We ran LDA on AlB7P8 (Pmm2) (remark: doubtful: it includes the strain energy of another functional's geometry) and found that its formation enthalpy is 0.19 eV/atom.